r2SCAN predicts that Al$_3$Ga$_5$GeO$_{14}$ (space group P1, no. 1) has a ΔE$_f$ of -2.42 eV atom⁻¹.
r2SCAN+rVV10 predicts that UCuO$_3$Cl (space group Imma, no. 74) has a ΔE$_f$ of -2.30 eV atom⁻¹.